| Formula | Space group | Case | Theory | Electron effective mass [mₑ] |
|---|---|---|---|---|
| TiSiC2 | No. 186 | -1.5% (0001) biaxial strain | mBJ | 0.41 |